Computed values

Within r²SCAN ΔSCF, the metal atom (of those within 4 Å) whose 1s level changes most at interstitial H (charge +1) in amorphous In-Ga-Zn oxide (In:Ga:Zn = 1:2:1) (remark: not checked against measurements; a learned potential made the glass; without the cell's charged background, about 0.2 eV higher per unit of positive charge; some sites include a lasting rearrangement of the glass) is found to have a Ga 2p binding energy minus its mean value in the defect-free film (averaged over 5 Ga sites) of 0.15 eV, a minimum Ga 2p core-level binding-energy shift over 5 Ga sites (relative to the Ga mean in the defect-free film) of -0.23 eV, a XPS binding-energy shift of Ga 2p from the gallium average in the defect-free film (highest value among 5 sites where the probed atom is Ga) of 0.84 eV, an In 3d binding energy minus its mean value in the defect-free film (averaged over 5 In sites) of 0.24 eV, a minimum In 3d core-level binding-energy shift over 5 In sites (relative to the In mean in the defect-free film) of 0.04 eV and a XPS binding-energy shift of In 3d from the indium average in the defect-free film (highest value among 5 sites where the probed atom is In) of 0.42 eV.
An In atom (bonded to 5 O; 2.65 Å from the defect) at an O vacancy holding two H (charge 0; as two H on metals; the missing O was bonded to 1 In and 2 Ga; nearest metals Ga at 1.9 Å, Ga at 2.0 Å, In at 2.2 Å, In at 3.5 Å and Ga at 3.7 Å) in amorphous oxide of In and Ga in the atomic ratio 1:1 was studied in LAK on r²SCAN geometries (remark: such values missed their lab check, which had only other elements; a learned potential made the glass; the sign means little, as η is near 1), where its QCC C_Q for In-115 equals 291 MHz.
rupture of the Si–O bond of Si(OH)₂F-OSiH₃ (a molecular model of SiO₂) by F⁻-assisted water attack in aqueous medium (with 3 extra explicit water molecules and 1 M etchant, via an associative route) was studied in ωB97M-V/SMD//B3LYP-D4 (remark: this method missed its lab check; in ωB97M-V/SMD it lies below a neighboring minimum, so is no barrier from that side; the vibrations don't confirm a saddle), where its Gibbs free energy of the second transition state (H transfer) relative to the separated reactants at 25 °C equals 34.3 kJ mol⁻¹.
Within r²SCAN-D4/SMD//B3LYP-D4 with no outer waters, the formation of [In(C₂H₆O₂)(H₂O)₅]³⁺ from [In(H₂O)₆]³⁺ and C₂H₆O₂ in water with loss of H₂O (ligand, in any protonation state: ethylene glycol) (remark: the same calculation in ωB97M-V/SMD missed its lab check; the method's mean absolute error on like measurements is 8.8 log units) is found to have a base-10 logarithm of the binding constant K at 25 °C of -0.3.
Within r²SCAN+rVV10, wurtzite AlN with Ca on 16.7% of the cation sites and V on 8.33% of the cation sites (stress-free, one quasi-random Al36Ca8V4N48 cell) is found to have a (Z*11 + Z*22)/2 of N, mean, with axis 3 along c of -2.62 e and an average Born effective charge of N along the c axis of -2.73 e.
Within rev-vdW-DF2, C₂H₄* on Si-terminated TiSi(210) (cell axes b < c < a) (remark: this method missed its lab check) is found to have a binding energy to the surface (negative if bound) of -0.77 eV and a formation energy w.r.t. CH₄(g) + H₂(g) of 1.58 eV.
Within optB88-vdW//r²SCAN+rVV10, the reaction [C4H9S]* + Hf(NMe2)4 → NMe2* + [C4H9S]Hf(NMe2)3 (Hf(NMe2)4 = tetrakis(dimethylamido)hafnium) at a full inhibitor layer of butanethiol (bound by BuSH → C4H9S* + ½ H2; 5.6 per nm²), less one molecule per cell, on bare TiN(100) surface (surface cell area 1.78 nm²) (remark: not checked against measurements; from a constrained structure, not a true saddle; its electronic state is in doubt; the reference layer relaxed to a lower form) is found to have an activation barrier relative to the adsorbed state of 3.51 eV.
tetragonal ZrO₂:Ge (P42/nmc, Ge at 6.25% of cations) (lattice-matched to the polar phase's (001) plane under -3% biaxial strain, own minimum-energy orientation, cation disorder from a single Zr₃₀Ge₂O₆₄ SQS) was studied in HSE06 on r²SCAN+rVV10 geometries (remark: not checked against measurements), where its ΔE_HOMO relative to the polar Pca2_1 film, aligned at the anions equals -0.13 eV and its ΔEC relative to the polar Pca21 film (aligned at the anions) equals 0.36 eV.
W at a (112̄1)[11̄00] STGB in hcp Ru (boundary loaded with 1.19 solute atoms per nm²) was studied in PBEsol (remark: the same calculation in r2SCAN missed its lab check), where its segregation energy at the most favorable segregation site, referenced to the lowest-energy bulk Ru site (negative means segregation is favorable) equals -0.17 eV.
Within r²SCAN on HSE06 geometries, W_Hf in monoclinic HfO₂ (charge -2, spin 1, about C1 symmetry, nucleus: Hf with 7 O at 2.04 to 2.25 Å, 3.45 Å from the atom with the most spin) (remark: this charge is never the stable one) is found to have a net spin within the atom's Voronoi cell of 0.011 electrons.
Ta at the Σ11 (113) symmetric tilt boundary about [11̄0] in fcc Rh (sitting substitutionally on Rh positions, solute excess counted as 1.19 solute atoms per nm²) was studied in LAK + Landauer transport (remark: the same calculation in r2SCAN missed its lab check on pure metals' clean boundaries; the solute hardly binds there; the solute's site lies off the boundary plane; may not be converged), where its impurity-induced excess boundary resistance (resistance × area) equals 0.047 fΩ m², its specific resistance equals 0.233 fΩ m², its 1 − T̄ (T̄ = mean electron transmission probability) equals 35.6 % and its Landauer conductance per unit area equals 1.531 ×10¹⁵ S/m².
Within r²SCAN+rVV10//rev-vdW-DF2, the dissociation step *MoO(CH₃)F₃ → *MoOF₃ + *CH₃ on the (110) facet of Mo (remark: the same calculation in rev-vdW-DF2 missed its lab check) is found to have an energy barrier for the surface reaction from the adsorbed initial state of 0.28 eV.
the aqueous hydrolysis of the Si-N bond of Si(NHSiH₃)₂F-NHSiH₃ (Si3N4 cluster model) assisted by F⁻ (with 3 extra explicit water molecules and 1 M etchant, via an associative route) was studied in ωB97M-V/SMD//B3LYP-D4 (remark: this method missed its lab check), where its electronic energy of the pre-reaction complex with respect to the separated reactants equals -40.1 kJ mol⁻¹, its ΔE_elec of TS1 (Si–O formation, H transfer) vs. separated reactants equals -9.1 kJ mol⁻¹, its electronic energy of intermediate 1 (adduct) referenced to the infinitely separated reactants equals -36.8 kJ mol⁻¹, its ΔE_elec of transition state TS2 (2-fold H transfer) vs. separated reactants equals -5.1 kJ mol⁻¹, its electronic energy change on forming the second intermediate (an adduct) from the isolated reactants equals -60.9 kJ mol⁻¹ and its E_elec(TS3, Si–N cleavage) − ΣE_elec(isolated reactants) equals -55.4 kJ mol⁻¹.
Cu_4 on clean distorted-cubic TaN(100) (most stable structure located, not reacted with the substrate) was studied in RPBE (remark: the same calculation in r2SCAN+rVV10 missed its lab check; a soft, vacancy-free slab, unlike the real crystal), where its cluster binding energy per atom vs. separated adatoms on the surface (positive = bound) equals 0.51 eV, its E_(N−1) + E1 − EN (adsorbed clusters and isolated adatom) equals 0.91 eV, its E_form per atom (vs. bulk metal) equals 0.81 eV, its Eb = (E_slab + n E_atom − E_cluster/slab)/n equals 2.23 eV and its energy required to break up into separate 2- and 2-atom clusters on the surface equals 1.12 eV.
Ru(EtCp)2 adsorbed on 4H-SiC(0001), with one H on each top Si atom (coverage 1.02 per nm², intact) was studied in RPBE-D3//r²SCAN+rVV10 (remark: not checked against measurements), where its ΔE_ads (negative means binding) equals -0.64 eV.
Within LAK on r²SCAN geometries, an In atom (with a share of the trapped electrons; neighbours O at 2.14, 2.29 and 2.37 Å; H at 2.16 Å; nearest metal In at 2.96 Å; 1.62 Å from the defect) at an O vacancy holding one H (charge -1; as H on metal; the missing O was bonded to 3 In; nearest metals In at 1.6 Å, In at 2.1 Å, In at 2.2 Å, Ga at 2.9 Å and Ga at 3.5 Å) in amorphous InGaZnO4 (cooled at 3 K/ps) (remark: such values missed their lab check, which had only other elements; a learned potential made the glass; metals trap two of the electrons, and in HSE06 such forms are almost never as stable as charge +1) is found to have a QCC C_Q for In-115 of -419 MHz and a η (EFG) of 0.36.